First-principles data

We ran r²SCAN+U on triclinic Cr₄O₇ [P-1, #2] and found that its shear modulus is 114 GPa and its Young's modulus is 290 GPa.

When rhombohedral YNiAuZn₃ [R3m, #160] is calculated with r²SCAN, the shear modulus is 55.1 GPa and the Young's modulus is 143 GPa.

We ran r²SCAN+U on LiCoAsO4 [Pnma] and found that its shear modulus is 48 GPa and its Young's modulus is 123 GPa.

We ran r²SCAN on L12 Ni3Ge [Pm-3m] and found that its shear modulus is 99 GPa and its Young's modulus is 257 GPa.

When monoclinic Mn₂₂CoB₆ [C2, #5] is calculated with r²SCAN, the shear modulus is 106 GPa and the Young's modulus is 246 GPa.

We ran r²SCAN on trigonal Ga₇Al₄As₁₁ [P3m1, #156] and found that its shear modulus is 46 GPa and its Young's modulus is 115 GPa.

When cubic Co₂Pt₃ [P4₁32, #213] is calculated with r²SCAN, the shear modulus is 69 GPa and the Young's modulus is 188 GPa.

We ran r²SCAN+rVV10 on monoclinic SbB₂O₃F₃ [Cm, #8] and found that its shear modulus is 37 GPa and its Young's modulus is 93 GPa.